{"formula": "thermal ALD of Rh on Rh(111) from Rh(acac)3, then (CH3)2NNH2", "case": "doses: 10 Pa for 2 s then 100 Pa for 10 s, with 5 s purges, acac: acetylacetonate", "xc": "a mean-field microkinetic model on r²SCAN+rVV10//rev-vdW-DF2 (worse than guessing on published processes)", "remark": "this model missed its lab check; the model has no sink for the precursor's carbon, so any that stays limits growth; the slab's lower magnetic state isn't used; self-limited growth, with solid C favoured", "net Rh growth per cycle (400 °C) [atoms/nm²]": 0.39}